Computed values

Within DFT-HSE06, hexagonal HfTa₂AlC₂ (space group P6₃/mmc) is found to have an electronic density of states near the Fermi level (within about 0.4 eV) of 0.234 states/eV per atom, an isotropic shear modulus μ (Hill approximation) of 161.3 GPa, an E_VRH of 388.7 GPa, an elastic stiffness c11 of 442.1 GPa, an elastic stiffness c12 of 106.2 GPa and an elastic stiffness c13 of 125.9 GPa.

The (101) surface of Y2Ti2O5S2 (space group I4/mmm) (3.7 Å film) was studied in PET-OMAD-S (machine-learned potential), where its surface energy equals 0.76 J/m².

The (100) surface of AgAl (space group P4/nmm) (4.3 Å film) was studied in r²SCAN+D3(BJ)+SOC (remark: doubtful: it includes the strain energy of another functional's geometry), where its surface energy equals 1.36 J/m².

monoclinic In₅NP₂As₂ (space group Cm) was studied in DFT-r2SCAN, where its lattice parameter a equals 13.58 Å, its cell length b equals 4.109 Å, its c-axis length equals 10.07 Å, its crystal density equals 5.463 g/cm3, its mean nearest-neighbour (NN) spacing equals 2.425 Å and its β (conventional cell) equals 120.1 deg.

Mg2ScSn3 (space group Cmmm) was studied in BEEF-vdW, where its E_f equals -0.26 eV atom⁻¹.

MgZn5STe3Se2 (space group Pm) was studied in WC (remark: doubtful: it includes the strain energy of another functional's geometry), where its E_f equals -0.60 eV atom⁻¹.

the tetragonal IrCoGe₄ (101) surface (space group P4/mmm) (6.6 Å slab) was studied in r²SCAN+rVV10, where its work function equals 4.85 eV.

Within EAM (force field), Ti3Co2Cu (space group P4/mmm) (remark: without LO-TO splitting) is found to have a highest Γ-point phonon frequency of 270 cm-1.

The (010) surface of LiAlSe2 (space group Pna21) (12.4 Å film) was studied in PET-OMAD-S+D3(BJ) (machine-learned potential), where its surface energy equals 0.72 J/m².

Within DFT-PBEsol, tetragonal FeIr₈ (space group I4/mmm) is found to have an incompressibility of 355 GPa.

the monoclinic Ta₂Mo (100) surface (space group C2/m) (12.0 Å slab) was studied in N12, where its work function equals 3.67 eV.

Within DFT-PBEsol, Lu_Ba in trigonal Na₃Ba₃SbBi₂ (space group P31m) (1/9 substitution) (remark: doubtful) is found to have a total magnetization of the cell of 0.500 Bohr magnetons and a maximum local spin moment of 0.068 Bohr magnetons.

A neutral Al vacancy (6-fold site) in Y3PdAl5 (space group P31m) (27-atom cell) was studied in DFT-PBEsol, where its electronic density of states near the Fermi level (within about 0.4 eV) equals 0.439 states/eV per atom.

Within DFT-PBEsol, V_Sr[0] in rhombohedral SrB₂MnO₆ (space group R-3) (calculated in a cell of 40 atoms) is found to have a total magnetization of the cell of 10 Bohr magnetons and a maximum local spin moment of 2.505 Bohr magnetons.

Within MS-PBEl, the hexagonal Li₂ZnSi (0001) surface (space group P6₃/mmc) (4.1 Å slab) is found to have an EA of 1.63 eV.

Within DFT-r2SCAN, the tetragonal Al₂SiS (110) surface (space group I-42d) (3.9 Å slab) is found to have a surface energy of 0.64 J/m².